When GeNiPdSi(0 1 0) in Pmc2₁ (film 11.9 angstroms in thickness) is calculated with DFT (PBEsol), the γ_surf is 1.85 J m-2.